DFT results

Within r²SCAN+rVV10, α-In2Se3-type Ga2SeTe2 QL, atomic order Se-Ga-Te-Ga-Te (bottom first) (relaxed starting from the polar arrangement, bottom metal 4-fold, top metal 6-fold coordinated) (remark: not checked against measurements; rough, as the gap is nearly or fully closed; the polar form is unstable; another form is lower than the polar one) is found to have a Ga–Se interatomic distance around Ga with 4 nearest neighbours of 2.52 Å, a Ga–Te interatomic distance around Ga with 4 nearest neighbours of 2.55 Å, a closest Ga–Te contact around 6-coordinate Ga of 2.70 Å and a longest Ga–Te bond length (6-fold coordinated Ga) of 2.88 Å.